We ran PBEsol on the (100) face of K$_2$TiF$_5$ [Immm] (film 9.9 angstroms in thickness) and found that its magnetic moment per atom is 0.12 μB/atom. We ran r2SCAN+SOC on a neutral Y-on-Te antisite (site 1 of 2) in Y4IrTe3 [Cmmm] (32-atom cell, from the pure elements) (remark: doubtful: it includes the strain energy of another functional's geometry) and found that its formation energy E$_f$ is 5.44 eV. We ran AM05 on Ag$_7$Al [Fm$\bar{3}$m] (remark: doubtful) and found that its electronic DOS in a window of about ±0.4 eV centered on the Fermi energy is 0.248 states/eV per atom. We ran PBEsol on a neutral Pd vacancy in TaPd$_2$Cu [I4/mmm] (vs. pure elements, 32 atoms/cell) and found that its formation energy E$_f$ is 2.76 eV. When LaPtGeN [P4/nmm] is calculated with PBEsol, the V/N is 17.2 Å³/atom. We ran PBEsol on Ni$_3$Pt$_5$Si$_8$Ge$_8$ [I4/mmm] and found that its incompressibility is 141 GPa. When Al substituting for Zn in CaMgYZn [F-43m] (1 in 8) is calculated with PBEsol, the substitution energy E$_{sub}$ is -0.34 eV. We ran LDA on RuNiSi [Pnma] and found that its electronic DOS in a window of about ±0.4 eV centered on the Fermi energy is 0.817 states/eV per atom. When V$_4$O$_2$HF$_7$ [P1] is calculated with PBEsol, the magnetic moment per atom is 0.57 μB/atom. When a neutral Pt vacancy in a sheet of MnPt$_3$O$_8$ (36-atom host supercell) is calculated with HSE06 (remark: not the ground state; doubtful: the run may have ended in a false, metastable or unconverged electronic or spin state), the ionization energy is 8.31 eV. We ran HSE06 on the (110) face of Ti$_3$Ir [Fm$\bar{3}$m] (film 8.8 angstroms in thickness) and found that its workfunction is 4.31 eV. We ran r2SCAN+SOC on BaLaAu$_4$ [I$\bar{4}$m2] (remark: doubtful: it includes the strain energy of another functional's geometry) and found that its formation energy per atom is -0.78 eV atom⁻¹. When Cs2Fe2TeI7 [P1] (close pair) is calculated with WC (remark: not the ground state), the net spin magnetization integrated over the cell is 20 μB and the largest single-site spin moment (m$_{max}$) is 3.669 μB. We ran PBEsol on the (100) face of Pd$_7$InGe$_2$ [I4/mmm] (film 8.0 angstroms in thickness) and found that its workfunction is 4.64 eV. When Al incorporated on the Si sublattice in Nb$_2$MnSi$_2$ [P4/mbm] (1/12 substitution) is calculated with HSE06 (remark: not the ground state; doubtful: it includes the strain energy of another functional's geometry), the substitution energy E$_{sub}$ is 0.69 eV. We ran r2SCAN on Zr$_2$PdCu$_3$In$_2$ [P$\bar{4}$m2] and found that its a-axis length is 4.557 angstrom and its c is 6.435 angstrom.